Simulation summary

r²SCAN predicts that an O atom (bonded to 3 Ga; 3.79 Å from the defect) (the lower in coupling of 2 such) at interstitial H (charge -1; as H on metal; nearest metals Ga at 1.6 Å, Ga at 2.0 Å, Ga at 2.7 Å, Ga at 2.8 Å and Ga at 3.2 Å) in amorphous Ga₂O₃ (a-Ga₂O₃) (remark: such values missed their lab check; a learned potential made the glass; usually not the lowest form at this charge) has a ¹⁷O quadrupole coupling C_Q (eQV_zz/h) of 5.27 MHz and an EFG tensor asymmetry of 0.28. rev-vdW-DF2 gives *Al(CH₃)₃Cl → *Al(CH₃)₂Cl + *CH₃ on the Al-terminated (110) facet of Al₃Ti (remark: this method puts whole depositions too far uphill; an adsorbate has partly split) an energy change of the surface reaction, each species adsorbed on its own of -0.29 eV. ωB97X-D3(BJ) predicts that gaseous MoCl (name: molybdenum monochloride) has a Mo–Cl distance of 2.291 Å. LC-ωPBE-D3(BJ)/SMD//B3LYP-D4 with no outer waters and a literature proton hydration energy gives the ionization equilibrium [CoF₂(H₂O)₄]⁺ ⇌ H⁺ + [CoF₂(OH)(H₂O)₃] in aqueous media (remark: the same calculation in ωB97M-V/SMD missed its lab check; the method's mean absolute error on like measurements is 4.1 log units; a closed shell was kept, though an open one is lower) a dissociation constant (pKa, 25 °C) of 3.8. r2SCAN+rVV10//rev-vdW-DF2 gives the reaction Ti(Cp)* → Ti* + (Cp)* on Si-terminated C54-TiSi2(111) (remark: the same calculation in rev-vdW-DF2 missed its lab check) a transition-state energy relative to the adsorbed reactant of 2.35 eV. ωB97M-V//ωB97X-D3(BJ) predicts that gaseous SnF3 (name: tin trifluoride) has a Sn 5s contribution to the orbital occupied by the extra electron at the optimized anion geometry of 44 %, a F 2p contribution to the orbital occupied by the extra electron at the optimized anion geometry of 32 %, a Sn 5p contribution to the orbital occupied by the extra electron at the optimized anion geometry of 20 % and an excess-electron orbital RMS radius (optimised anion) of 1.8 Å. scalar-relativistic Hartree-Fock predicts that an isolated system of one neutral scandium atom and one neutral zinc atom (lowest state found, referenced to the free atoms) (remark: not checked against measurements) has an E_int at R = 0.5 Å of 1134.9 eV, an E_int at R = 0.6 Å of 597.0 eV, an E_int at R = 0.7 Å of 341.6 eV, an E_int at R = 0.8 Å of 210.6 eV, an E_int at R = 0.9 Å of 136.2 eV and an E_int at R = 1 Å of 90.14 eV. transition-state theory on rev-vdW-DF2//r2SCAN+rVV10 gives the reaction [C4H9O3P]H* + MoCl5 → [C4H9O3P]MoCl4* + HCl at a full inhibitor layer of butylphosphonic acid (bound by BuPO3H2 → PC4H10O3* + ½ H2; 5.6 per nm²), less one molecule per cell, on clean TiN (100) facet (in-plane cell area 1.78 nm², pressure of the gas 10 Pa) (remark: not checked against measurements; an unconfirmed saddle; each molecule is taken to wait as the bound ion; the adsorbed precursor is ionized, so this holds only at about one per cell; with estimated vibrations) an Arrhenius activation energy of the reaction from the adsorbed state at 400 °C of 1.31 eV and a log10 of the forward rate constant from the adsorbed state (s⁻¹) at 400 °C of 1.0. r2SCAN+rVV10//rev-vdW-DF2 predicts that CH₃CCHCCH₃/IrAl(110) with mixed Al/Ir termination (remark: the same calculation in rev-vdW-DF2 missed its lab check) has an energy of formation from CH₄(g) and H₂(g) of 4.24 eV. RPBE-D3//r2SCAN+rVV10 predicts that Si(OEt)4 adsorbed on fluorinated monoclinic HfO2(001), with 7.6 bridging F per nm² (0.95 intact molecules per nm²) (remark: not checked against measurements; one of several forms of this termination; the surface is metastable, as it has a lower form; at best metastable, as a reacted form is lower in r2SCAN+rVV10) has an Ead (negative values indicate attraction to the surface) of -1.26 eV. ωB97M-V//ωB97X-D3(BJ) predicts that gaseous Ge(OMe) (name: methoxogermanium) (remark: not checked against measurements) has a vertical IE of 6.83 eV, an IE_ad of 6.41 eV, a vertical electron affinity EA_v of 0.43 eV, an adiabatic EA of 0.62 eV and a vertical electron detachment energy of the anion of 0.75 eV. B2GP-PLYP-D3(BJ)//ωB97X-D3(BJ) predicts that the gas-phase dissociative electron attachment e⁻ + GaHMe2 → GaMe2⁻ + H (remark: not checked against measurements) has a thermodynamic threshold (T = 0 K) of 2.42 eV. r²SCAN predicts that an O atom (bonded to 2 In and 1 Ga; 3.65 Å from the defect) at an O vacancy (charge 0; the missing O was bonded to 1 In and 3 Zn; nearest metals Zn at 1.8 Å, In at 1.9 Å, Zn at 2.3 Å and Zn at 2.7 Å) in reduced-density amorphous InGaZnO₄ (ρ = 5.24 g cm⁻³) (remark: such values missed their lab check; a learned potential made the glass) has a ¹⁷O quadrupole coupling C_Q (eQV_zz/h) of 5.22 MHz and an EFG tensor asymmetry of 0.13. CCSD(T)//ωB97X-D3(BJ) predicts that dissociative ionization of gaseous SiH₃(NiPr₂) by electron impact to give SiH₃, rearranged NiPr₂⁺ and 2 outgoing electrons (remark: not checked against measurements) has a thermodynamic threshold (T = 0 K) of 8.88 eV. rev-vdW-DF2//r2SCAN+rVV10 gives the reaction HfCp2Cl2 → Hf(C5H5)2Cl* + Cl* (HfCp2Cl2 = dichlorobis(cyclopentadienyl)hafnium) on clean Cu(111) (lateral cell area: 0.88 nm²) (remark: r2SCAN+rVV10 missed its lab check on barriers) a surface reaction barrier starting from the adsorbed state of 0.53 eV and an energy of the transition state with respect to the separated reactants of -0.22 eV. PBEsol + Boltzmann transport with a constant mean free path gives lanthanum ruthenium arsenide (LaRu₂As₂) [I4/mmm, No. 139] (geometry optimized at the r²SCAN level) (remark: the same calculation in r2SCAN missed its lab check; so anisotropic that a polycrystal's value can lie far from the mean) an ordinary Hall effect (OHE) coefficient in a weak a-axis magnetic field at 295 K (negative for electrons) of 1.90 ×10⁻¹⁰ m³/C, an ordinary weak-field Hall coefficient at 295 K with the field along the c axis (negative for electron-like carriers) of -5.57 ×10⁻¹⁰ m³/C and a direction-averaged initial slope dρ_H/dB of the ordinary Hall resistivity at 295 K (negative if electron-like) of -0.593 ×10⁻¹⁰ m³/C. r2SCAN+rVV10//rev-vdW-DF2 predicts that the reaction CH₃C(CH)O* + O* → CH₃C(C)O* + OH* on the Mo(321) surface (remark: not checked against measurements) has an energy change of the surface reaction, each species adsorbed on its own of 0.01 eV. r2SCAN+rVV10 predicts that the reaction MoCp2H2 → MoH(C5H5)2* + H* (MoCp2H2 = bis(cyclopentadienyl)dihydridomolybdenum) on clean Co(0001) (lateral cell area: 0.84 nm²) (remark: this method missed its lab check on barriers; crowded by its periodic images; the adsorbed molecule has a nearly broken bond) has a surface reaction barrier starting from the adsorbed state of 0.27 eV. ωB97M-V//ωB97X-D3(BJ) predicts that the gas-phase oxidative addition Ru(C2H5)Cp(CO) + Si2H6 → Ru(C2H5)(SiH3)2Cp(CO) (remark: this method missed its lab check on activation energies) has an enthalpy of the singlet transition state relative to the separated reactants at 298 K of 44.7 kJ mol⁻¹. PBE0-D3(BJ)/SMD//B3LYP-D4 predicts that the aqueous cleavage of the Si-O bond of Si(OCH3)2(CH2OC(O)(C(CH3)(=CH2)))-OCH3 by OH⁻ (3 additional explicit H₂O, etchant at 1 mol L⁻¹, associative reaction path) (remark: this method missed its lab check) has a free energy of the pre-reaction complex with respect to the isolated reactants at 25 °C of 31.2 kJ mol⁻¹, a Gibbs energy of activation Δ‡G for TS1 measured from the isolated reactants (formation of the Si-O bond, 25 °C) of 61.0 kJ mol⁻¹, a ΔG(INT) vs. separated reactants (adduct, 25 °C) of 16.6 kJ mol⁻¹, a relative Gibbs energy of TS2 at 25 °C (Si-O cleavage and 2 H transfers, separated reactants set to zero) of 40.8 kJ mol⁻¹ and a Gibbs free energy of the product complex relative to the separated reactants at 25 °C of -22.6 kJ mol⁻¹. HSE06 + Boltzmann transport with a constant relaxation time predicts that LuPdAl intermetallic [P6̄2m, No. 189] (geometry optimized at the r²SCAN level) (remark: the same calculation in r2SCAN missed its lab check on Hall coefficients for a constant mean free path; so anisotropic that a polycrystal's value can lie far from the mean) has an ordinary Hall effect (OHE) coefficient in a weak a-axis magnetic field at 295 K (negative for electrons) of 2.01 ×10⁻¹⁰ m³/C, an ordinary weak-field Hall coefficient at 295 K with the field along the c axis (negative for electron-like carriers) of 1.48 ×10⁻¹⁰ m³/C and a direction-averaged initial slope dρ_H/dB of the ordinary Hall resistivity at 295 K (negative if electron-like) of 1.83 ×10⁻¹⁰ m³/C. r2SCAN on HSE06 geometries gives Cl_C in diamond (C) (charge state 0, total spin 3/2, approximate point group C2v) (remark: the ground state is unsure) an integrated spin density summed over all C sites of 2.44 electrons and an integrated spin density summed over all Cl sites of 0.56 electrons. ωB97M-V/C-PCM//B3LYP-D4 gives the aqueous cleavage of the Si-O bond of SiF3-OH by acid hydrolysis with H3O⁺ (3 further explicit waters, etchant at 1 mol/L, associative path) (remark: this method missed its lab check; the change with temperature is unreliable; probably too high, as the hydronium must stay beside the bond) a per-bond log10 TST rate (rate in s⁻¹) for 1 M etchant at T = 80 °C of -1.9 and a per-bond log10 TST rate (rate in s⁻¹) for 1 M etchant at T = 160 °C of -1.3. rev-vdW-DF2 gives an adlayer of Al(CH3) on Rh(111) (1.01 nm² cell) a WF at 9.9 per nm² of 4.51 eV, a mean net charge per adsorbate from Bader analysis, coverage 9.9 per nm² of 1.24 e, a WF at 11.9 per nm² of 3.74 eV and a mean net charge per adsorbate from Bader analysis, coverage 11.9 per nm² of 1.22 e.